Calculated properties

Calculations on a neutral S vacancy in CdMnS2 [R3m] with r²SCAN+rVV10 yield an E_vac (most electronegative element) of 2.67 eV and a ΔM_tot per vacancy of 0.00 μ_B. With r²SCAN+rVV10, we obtain for a neutral S-site vacancy in Ba3TiS5 [I4/mcm] an E_vac (most electronegative element) of 3.23 eV and a ΔM_tot per vacancy of 0.96 μ_B. Calculations on a neutral O-site vacancy in NaPd2O4 [Pm] with DFT (PBEsol) yield an E_vac (most electronegative element) of 1.64 eV and a ΔM_tot per vacancy of 0.00 μ_B. With DFT (r2SCAN), we obtain for a neutral O vacancy in orthorhombic LuFeO3 [Pnma] an E_vac (most electronegative element) of 5.01 eV and a ΔM_tot per vacancy of 0.00 μ_B. Calculations on a neutral O-site vacancy in La2CrMoO6 [P2_1/c] with DFT (r2SCAN) yield an E_vac (most electronegative element) of 5.47 eV and a ΔM_tot per vacancy of 0.00 μ_B. Calculations on a neutral O-site vacancy in Zr5TiO2 [P222_1] with DFT (r2SCAN) yield an E_vac (most electronegative element) of 6.13 eV and a ΔM_tot per vacancy of 0.00 μ_B. Calculations on a neutral O vacancy in cubic perovskite SrTaO3 [Pm-3m] with DFT (r2SCAN) yield an E_vac (most electronegative element) of 5.86 eV and a ΔM_tot per vacancy of 0.00 μ_B.